Simulation summary

With DFT-r2SCAN, we obtain for Pd2PtSn3 (P6_3/mcm) an average volume per atom of 20.2 Å³/atom.
With DFT-r2SCAN, we obtain for BaLa2CdO5 (I4/mcm) an average volume per atom of 16.4 Å³/atom.
With DFT-r2SCAN, we obtain for RaZnOTe (Cmcm) a net magnetization of 0.00 μB per atom.
Calculations on a (001)-oriented TlOBr surface (Pmmn) with HSE06, with the vacuum from r2SCAN+rVV10 yield an E_vac − E_VBM (HSE06) of 7.76 eV and a hybrid-functional (HSE06) electron affinity at the most stable facet of 6.06 eV.
With DFT-PBEsol, we obtain for AlIn3As2Sb2 on InAs (ε = −1%) with cation-first stacking a magnitude of the barrier strain of 2.90 %.
With DFT-r2SCAN, we obtain for PaSi (Cmcm) an E_form of -0.46 eV/atom.
Calculations on ZrTe3 (P2_1/m) with DFT-PBE yield an E_form of -0.71 eV/atom.
Calculations on 1e15 cm⁻³ doped AlGa3As2P2 of thickness 1.4 µm with DFT-PBEsol yield a formation energy relative to the binaries of 17.3 meV per atom.